Computed values

| formula | space group | theory | result |
|---|---|---|---|
| EuIF | P4/nmm | r2SCAN+rVV10 | net magnetization 1.06 T |
| Eu2CoS2O14Te2 | P-1 | r2SCAN | net magnetization 0.52 T; spin polarization ratio at the Fermi level 100 % |
| bilayer ruthenate Ru2Ca3O7 | - | r2SCAN | net magnetization 0.32 T; spin polarization ratio at the Fermi level -100 % |
| EuCl2·2H2O | C2/c | r2SCAN+rVV10 | net magnetization 0.70 T |